| Compound | Case | Functional | Remark | Result |
|---|---|---|---|---|
| S-decorated O vacancy near the interface of amorphous HfO2 on amorphous In2O3 | 0.6 Å into the a-In2O3 from interface 1 | HISS | one site in one model; a lower state of another sort isn't counted; a lower structure may be missing; the passivant doesn't stay bonded at the defect; includes a wider rearrangement of the stack; not checked against measurements | S binding energy with E_F at the valence band edge of a-In2O3 (free-atom reference, positive = bound) 12.56 eV; binding energy of S relative to a free S atom (positive if bound), Fermi level at midgap of amorphous In2O3 6.64 eV |
| S-decorated O vacancy near the interface of amorphous HfO2 on amorphous InGaZnO4 | 0.0 Å into the a-HfO2 from interface 1 | HISS | one site in one model; includes a wider rearrangement of the stack; not checked against measurements | S binding energy at fixed charge state q = +1 (free-atom reference, positive = bound) 4.55 eV; S binding energy at fixed charge state q = 0 (free-atom reference, positive = bound) 5.26 eV |